DFT results

Q: What does rev-vdW-DF2//r2SCAN+rVV10 give for the reaction GeH4(g) → GeH3* + H* (dissociative adsorption) at the two atoms of one dimer (bare Ge and bare Ge) on clean Ge(001)-(2×1) under −3.0% biaxial strain (2.41 nm² surface cell) (remark: not checked against measurements)?
A: The precursor-state adsorption energy before reaction (negative = bound) is -0.28 eV and the reaction energy ΔE, separated reactants → product is -1.28 eV.

Task: estimate the HSE06-D3(BJ)//r2SCAN+rVV10 with a ωB97M-V cluster correction result for the reaction SiH3Cl(g) → SiH2Cl* + H* (dissociative adsorption) at two bonded surface atoms (bare Si and bare Si) on hydrogen-passivated silicon (110) surface outside the reaction site (1.25 nm² surface cell) (remark: not checked against measurements).
Answer: precursor-state adsorption energy before reaction (negative = bound) -0.47 eV and reaction energy ΔE, separated reactants → product -2.43 eV